Calculated properties

HISS predicts that Ga$_{\mathrm{Ag}}$ (site 2 of 2) in 4H hexagonal Ag (6.25% Ga substitution) has a density of states within about 0.4 eV of the Fermi level of 0.273 states/eV per atom. DFT (r2SCAN) predicts that TiSnPt$_2$Se$_8$ (C2/m) has a density of states within about 0.4 eV of the Fermi level of 0.223 states/eV per atom. DFT (r2SCAN) gives Sc$_{\mathrm{Nb}}$ in Zr$_2$Nb$_3$Fe (R$\bar{3}$m) (16.7% Sc substitution) a density of states within about 0.4 eV of the Fermi level of 0.869 states/eV per atom. hybrid DFT (HSE06) gives Ca$_3$Ni$_7$Ge$_2$ (R$\bar{3}$m) a density of states within about 0.4 eV of the Fermi level of 0.366 states/eV per atom. vdW-DF-cx gives Pb$_{\mathrm{Pt}}$ (next to 11 Fe and 1 Mn) in MnFe$_8$Pt$_3$ (P2/m) (1/6 substitution) (remark: not the ground state) a density of states within about 0.4 eV of the Fermi level of 1.202 states/eV per atom, a spin polarisation near the Fermi level of -24.74 %, a net spin moment of the cell of 48.09 μB and a largest spin moment on one atom of 3.079 μB. OFR2 predicts that a neutral Ag vacancy (site 1 of 2) in Ba5Ag2Sn (Fmmm) (32-atom cell) has a density of states within about 0.4 eV of the Fermi level of 0.994 states/eV per atom. DFT-LDA gives a neutral P-on-Ga antisite (site 3 of 5) in Ga5N3P2 (R3m) (30-atom cell) a density of states within about 0.4 eV of the Fermi level of 0.056 states/eV per atom. DFT (r2SCAN) gives Zn$_{\mathrm{Ag}}$ (11-fold site) in Au$_2$Ag$_7$ (P$\bar{6}$2m) (1/21 substitution) a density of states within about 0.4 eV of the Fermi level of 0.246 states/eV per atom. DFT-LDA gives neutral B$_{\mathrm{i}}$ in CaY$_6$Se$_8$ (Fm$\bar{3}$m) (60-atom supercell) (remark: doubtful) a density of states within about 0.4 eV of the Fermi level of 0.346 states/eV per atom. DFT-LDA gives I$_{\mathrm{Te}}$ in Cu$_2$SiTe$_4$ (I$\bar{4}$2m) (3.12% I substitution) a density of states within about 0.4 eV of the Fermi level of 0.603 states/eV per atom. TM gives Cu3AsS4 (I-42m) a density of states within about 0.4 eV of the Fermi level of 0.194 states/eV per atom. DFT (r2SCAN) gives FeNi$_5$B$_6$ (Amm2) a density of states within about 0.4 eV of the Fermi level of 0.304 states/eV per atom, a spin polarisation near the Fermi level of -4.88 % and a largest spin moment on one atom of 1.594 μB. DFT (r2SCAN) gives GeSi3C3Sn (P1) a density of states within about 0.4 eV of the Fermi level of 0.118 states/eV per atom. DFT (r2SCAN) gives a neutral Ti vacancy in Ti2ZnAl (P4/mmm) (32-atom cell) a density of states within about 0.4 eV of the Fermi level of 0.866 states/eV per atom. hybrid DFT (HSE06) predicts that Li$_{\mathrm{Ir}}$ in Cr$_3$Ir (Pm$\bar{3}$n) (1/8 substitution) has a density of states within about 0.4 eV of the Fermi level of 0.771 states/eV per atom. rev-vdW-DF2 predicts that Sb$_{\mathrm{Au}}$ in A15 Ta$_3$Au (1/16 substitution) has a density of states within about 0.4 eV of the Fermi level of 1.076 states/eV per atom. hybrid DFT (HSE06) predicts that Al$_{\mathrm{Ge}}$ in FeB-type ZrGe (1/16 substitution) has a density of states within about 0.4 eV of the Fermi level of 0.266 states/eV per atom. DFT (r2SCAN) predicts that Mn$_{\mathrm{Cr}}$ in MgCrIn$_5$ (P4/mmm) (1/4 substitution) has a density of states within about 0.4 eV of the Fermi level of 0.397 states/eV per atom, a spin polarisation near the Fermi level of 2.13 %, a net spin moment of the cell of 0.120 μB and a largest spin moment on one atom of 3.778 μB. DFT (r2SCAN) gives neutral V$_{\mathrm{Ga}}$ in BaGa (I4/mmm) (64-atom supercell) (remark: doubtful: the cells may differ in a second way, such as a distortion that only some of them made, so their differences needn't come from the stated change) a density of states within about 0.4 eV of the Fermi level of 0.642 states/eV per atom. optB88-vdW predicts that MgPt$_7$ (Fm$\bar{3}$m) has a density of states within about 0.4 eV of the Fermi level of 1.027 states/eV per atom. DFT (PBEsol) predicts that BaMo$_2$O$_6$ (P$\bar{3}$1m) has a density of states within about 0.4 eV of the Fermi level of 0.460 states/eV per atom, a spin polarisation near the Fermi level of 51.30 % and a largest spin moment on one atom of 0.871 μB. DFT (r2SCAN) gives Pt$_6$GaAl (P4/mmm) a density of states within about 0.4 eV of the Fermi level of 0.561 states/eV per atom. MS1 predicts that TiAl$_3$ (I4/mmm) has a density of states within about 0.4 eV of the Fermi level of 0.366 states/eV per atom. TASK gives Co$_{\mathrm{Ru}}$ (site 2 of 4) in Ru$_7$Ni$_3$ (P$\bar{6}$m2) (14.3% Co substitution) a density of states within about 0.4 eV of the Fermi level of 1.067 states/eV per atom, a spin polarisation near the Fermi level of -26.68 %, a net spin moment of the cell of 4.633 μB and a largest spin moment on one atom of 1.909 μB.